Calculated properties

Within r2SCAN, the Ag2SnSe3(010) surface [Fdd2] (film 19.2 angstroms in thickness) is found to have an electron affinity of 5.07 eV.
the BaAgBi(11-20) surface [P6_3/mmc] (film 9.8 angstroms in thickness) was studied in LAK, where its electron affinity equals 3.14 eV.
Within r²SCAN+D3(BJ), the RbScTe2(11-20) surface [P6_3/mmc] (film 10.6 angstroms in thickness) is found to have an electron affinity of 3.04 eV.
A (11-20) slab of LiSbO3 (lithium antimonate) [R-3c] (film 5.2 angstroms in thickness) was studied in MGGAC, where its electron affinity equals 5.26 eV.
Within r²SCAN+D3(BJ)-ATM, the Hg2ZnSTe2(100) surface [I-4m2] (film 4.3 angstroms in thickness) is found to have an electron affinity of 4.04 eV.
Within vdW-DF3-opt2, the CdHg2S3(010) surface [Imm2] (film 12.4 angstroms in thickness) is found to have an electron affinity of 5.27 eV.
A neutral vacant Pt site in a sheet of MnPt3O8 (calculated in a cell of 36 atoms) was studied in HISS (remark: not the ground state; doubtful: the run may have ended in a false, metastable or unconverged electronic or spin state), where its electron affinity equals 7.21 eV.
the Ba2HgO2Br2(010) surface [C2/m] (film 6.4 angstroms in thickness) was studied in HISS+SOC, where its electron affinity equals 1.52 eV.
An isolated sheet of CdHgTe2 [P2_1/c] (thickness of 3 layers) was studied in rVV10, where its electron affinity equals 4.69 eV.
the Al3PAs2(110) surface [Cmc2_1] (film 11.9 angstroms in thickness) was studied in HSE12, where its electron affinity equals 3.52 eV.
the LiAuS2(100) surface [C2/m] (film 6.7 angstroms in thickness) was studied in PBEsol, where its electron affinity equals 5.28 eV.
Within SG4, the K2HOBr(100) surface [P2_1/m] (film 19.0 angstroms in thickness) is found to have an electron affinity of 0.92 eV.
Within HSE06, the Cu2GeS2Se(010) surface [Imm2] (film 16.8 angstroms in thickness) is found to have an electron affinity of 4.41 eV.
A neutral Pt antisite on the Hf site (site 1 of 2) in a sheet of Hf3PtS8 (calculated in a cell of 36 atoms) was studied in PBEsol, where its electron affinity equals 4.99 eV.
Within rSCAN, the Ca2CdO3(10-10) surface [P-3m1] (film 8.8 angstroms in thickness) is found to have an electron affinity of 2.48 eV.
Within TM, a (001) slab of TlCl (thallium(I) chloride) [Fm-3m] (film 12.7 angstroms in thickness) is found to have an electron affinity of 2.47 eV.
the InGa2As2Sb(100) surface [I-4m2] (film 8.4 angstroms in thickness) was studied in HSE12, where its electron affinity equals 3.71 eV.
Within PBEsol, the Mg2Zn2S3Te(010) surface [Cm] (film 10.0 angstroms in thickness) is found to have an electron affinity of 3.44 eV.
Within HSE06, the Ge5Si4C(11-20) surface [R3m] (film 3.8 angstroms in thickness) is found to have an electron affinity of 4.47 eV.
the CaHgI2(11-20) surface [R-3m] (film 19.7 angstroms in thickness) was studied in HSEsol, where its electron affinity equals 2.21 eV.
The (110) surface of RbCl2F [P4/mmm] (16.8 Å film) was studied in r²SCAN+rVV10, where its electron affinity equals 3.66 eV.
Within BEEF-vdW, the (010) surface of BaN3Cl [P21/m] (4.4 Å film) is found to have an electron affinity of 2.38 eV.
Within r²SCAN+D3(BJ), a (10-11) slab of SrTiO3 (STO) [R-3] (film 13.3 angstroms in thickness) is found to have an electron affinity of 0.82 eV. As measured, SrTiO3 (perovskite, Pm-3m) has an electron affinity of 4.1 eV.
An isolated sheet of In6TeS3Se2 [Cm] (thickness of 2 layers) was studied in LDA (remark: doubtful), where its electron affinity equals 4.96 eV.
Within HSE06, the Ga5PAs4(100) surface [I-4m2] (film 4.0 angstroms in thickness) is found to have an electron affinity of 3.41 eV.
the Li3LaAs2(10-10) surface [P-3m1] (film 7.5 angstroms in thickness) was studied in HSE06, where its electron affinity equals 2.97 eV.
the Cs2ZnSnTe4(100) surface [I-42m] (film 18.0 angstroms in thickness) was studied in HSE12s+SOC, where its electron affinity equals 3.79 eV.
Within SOGGA, the RbKCdO2(110) surface [I4mm] (film 8.5 angstroms in thickness) is found to have an electron affinity of 2.21 eV.
Within MS0, the In3Al2P5(100) surface [C2] (film 18.1 angstroms in thickness) is found to have an electron affinity of 4.02 eV.
the RbLiZnO2(110) surface [C2/m] (film 12.7 angstroms in thickness) was studied in HSE03, where its electron affinity equals 1.25 eV.
The (010) surface of Ca4PBr5 [C2/m] (6.2 Å film) was studied in PBEsol, where its electron affinity equals 2.90 eV.
Within HSE06, the (11-20) surface of NaIrS2 [P-3m1] (9.1 Å film) is found to have an electron affinity of 3.87 eV.